First-principles data

compound	space group	theory	result
Fr3RbSe2	P-4m2	r2SCAN+rVV10	E_f -1.21 eV per atom
RhVO4	Pnc2	r2SCAN	Vzz at the Rh nucleus 3.32 ×10²¹ V/m²; quadrupole asymmetry parameter for rhodium 0.35; Vzz at the V nucleus 6.03 ×10²¹ V/m²; quadrupole asymmetry parameter for vanadium 0.87; unsigned quadrupole coupling constant (QCC) of V 7.58 MHz; V NQR frequency ν_NQR (highest line) 1.49 MHz
LaCoHf2N4	Cmcm	r2SCAN	stiffness coefficient c11 411 GPa; stiffness coefficient c12 119 GPa; stiffness coefficient c13 108 GPa; stiffness coefficient c22 408 GPa; stiffness coefficient c23 128 GPa; stiffness coefficient c33 350 GPa
LaNp4O12	P-1	r2SCAN+U	V/N 17.3 Å^3/atom